Simulation summary

We ran RPBE on interstitial N at the coherent interface of C54 TiSi2(001) with O-terminated α-quartz SiO2(0001) (1 solute per 0.59 nm², 1:1 surface-cell coincidence, twist 0.1°, SiO<sub>2</sub> strain -2.9% and -3.4%, axes set so that a < b < c) (remark: not checked against measurements; an idealized interface, with no sites tried inside the SiO2) and found that its E<sub>seg</sub>,min (bulk interstitial reference in TiSi<sub>2</sub>, negative = bound) is -2.26 eV.
When interstitial oxygen at the commensurate interface between C54-phase TiSi<sub>2</sub>(001) and titanium-terminated TiN(111) (1 solute per 1.38 nm², 7:19 surface-cell coincidence, twist 4.2°, TiN strain -3.1% and -3.6%, axes set so that a < b < c) is calculated with RPBE (remark: not checked against measurements; an idealized interface, with no sites tried inside the TiN; the host has moments that may be an artifact; the interface was relaxed in a higher electronic state), the E<sub>seg</sub>,min (bulk interstitial reference in TiSi<sub>2</sub>, negative = bound) is -2.58 eV.
We ran PBEsol on interstitial C atom at the (131) twin interface of TiSi<sub>2</sub> (C54) (area per solute 0.73 nm², axis convention a < b < c) (remark: not checked against measurements) and found that its E<sub>seg</sub>,min (bulk interstitial reference in TiSi<sub>2</sub>, negative = bound) is -1.21 eV.